iron orthoniobate (#65), FM ordering / DFT-LDA / N(E) within ~0.4 eV of E_F: 0.495 states/eV per atom / spin polarisation near the Fermi level: -19.84 % / maximum local spin moment: 3.710 μB